First-principles data

According to RPA@r²SCAN, monoclinic PtSnTe4 (P2/m) (remark: doubtful: it includes the strain energy of another functional's geometry) has a PtTe2–SnTe2 mixing energy (P-3m1 endmembers as reference) of -5.014 meV atom⁻¹.